DFT results

With rev-vdW-DF2, we obtain for Al(CH3CH(CH2)CH3)3 adsorbed on Al-terminated RuAl(100) precovered with 1.2 dmbd per nm² (1.61 nm² cell, dmbd: 2,3-dimethylbutadiene) a longest aluminum-carbon bond length in the adsorbate of 2.00 Å and a longest C–C bond in the adsorbed species of 1.54 Å.

With rev-vdW-DF2, we obtain for Al(CH3CH(CH2)CH3)3 adsorbed on Al/Ni-terminated NiAl(110) precovered with 1.2 iPr-amd per nm² (1.64 nm² cell, iPr-amd: N,N'-diisopropylacetamidinate) (remark: it may split as it lands) a longest aluminum-carbon bond length in the adsorbate of 2.00 Å and a longest C–C bond in the adsorbed species of 1.54 Å.